DFT results

| compound | symmetry | system | theory | result |
|---|---|---|---|---|
| epsilon-TiH2 | - | at 5 gigapascals | GGA-PBEsol | (V − V0)/V0 -3.110 % |
| Nb3In | Pm-3n | - | r²SCAN | density of states within about 0.2 eV of the Fermi energy 1.478 states/eV per atom |
| GaBP2 | P3m1 | at 1.5 gigapascals | GGA-PBEsol | frequency of the lowest Γ-point optical mode (negative values denote imaginary frequencies) 111.8 cm-1; lattice thermal conductivity (κxx + κyy + κzz)/3 at room temperature 58.30 W/m·K; κL perpendicular to c at room temperature 64.02 W/m·K; lattice thermal conductivity parallel to c (300 K) 46.87 W/m·K; κl,avg (300 K, no isotope scattering) 61.63 W/m·K |
| Ruddlesden-Popper Sr2TiO4 | I4/mmm | biaxially strained by -2% in the (001) plane | r²SCAN | hole effective mass mh* harmonically averaged over directions 1.435 m_0; E_strained − E_unstrained 10.65 meV/atom; direction-averaged in-plane stress σip (positive for tension) -6.267 GPa |